An In atom (neighbours O at 2.08, 2.09, 2.10, 2.16 and 2.34 Å; nearest metal Ga at 2.99 Å; 2.96 Å from the defect) at an O vacancy holding two H (charge +1; as two H on metals; the missing O was bonded to 2 Ga and 2 Zn; nearest metals Ga at 1.8 Å, Zn at 2.1 Å, Ga at 2.7 Å, Zn at 3.0 Å and Zn at 3.6 Å) in a-InGaZnO4 (low density, 5.24 g/cc) was studied in LAK on r2SCAN geometries (remark: a learned potential made the glass; the structure isn't a minimum in HSE06; the isotropic part lacks core polarization; this form is never the stable one in HSE06), where its isotropic ¹¹⁵In hyperfine coupling equals -43.7 MHz, its principal ¹¹⁵In hyperfine value (smallest in size) equals -42.6 MHz, its principal ¹¹⁵In hyperfine value (middle in size) equals -43.4 MHz and its principal ¹¹⁵In hyperfine value (largest in size) equals -45.1 MHz.